DFT results

CdLiPTe4 (I-4, no. 82), -1.6% uniaxial strain along [110] by DFT-HSE06 (remark: without LO-TO splitting) -> top optical phonon 375 cm-1
Cu2S4SnZn (I-4, no. 82), +1.2% biaxial strain in the (001) plane by DFT (LDA) -> energy relative to the unstrained cell 1.406 meV/atom, mean in-plane stress, positive in tension 1.065 GPa